DFT results

Compound  Symmetry  Theory  Remark  Bulk modulus B [GPa]
MgCa2O3  P-3m1  DFT (PBEsol)  -  125
Sc4HfTi3Ir6  Cm  PET-MAD-S 1.6 (machine-learned potential)  -  141
HfSe4  P4/mcc  DFT (PBEsol)  -  38
Al2Ga2InP5  I-4m2  MACE-MPA-0 (machine-learned potential)  -  84
Ga4CuIr3Sr2  P-4m2  DFT (PBEsol)  -  110
Ta2NiPd11Al2  I4/mmm  EAM (force field)  -  154
NpY3H8  Pm-3m  DFT (LDA)  not the ground state  92
PtCoSi  F-43m  MACE-MPA-0 (machine-learned potential)  -  181
Mg6Pd8SbAs  P2/m  PET-OMAD-S (machine-learned potential)  -  109
Ag2LaMg  P6_3/mmc  DFT (PBEsol)  -  64
Sn2GeSi  Ama2  PET-OMat-S (machine-learned potential)  -  46
Pt5CoW2  Amm2  EAM (force field)  -  229
BiCu4Ag2AsSe8  Amm2  PET-OMat-S (machine-learned potential)  -  54
Al5Pt4Rh  P4/m  DFT (PBEsol)  -  194
Pd3Pt3AlIn  C2/m  SevenNet-0 (machine-learned potential)  -  186
Ir5Nb3  Amm2  DFT (PBEsol)  -  304
CsHO  Cmc21  DFT (PBEsol)  -  24
CaPd3Au2  R-3m  DFT (PBEsol)  -  133
Co3Ir6ScZr2  C2/m  PET-OMat-S (machine-learned potential)  -  224
FrCdI3  C2/m  PET-MAD-S 1.6 (machine-learned potential)  -  8
AuIrV3Nb3  R3  DFT (r2SCAN)  -  218
Cd2Sn2PAs3  C2  BEEF-vdW  -  46
VAg2BaS4  I222  PET-OMat-S (machine-learned potential)  -  38
Ni4Pt3CoFe  Cm  PET-OMat-S (machine-learned potential)  -  120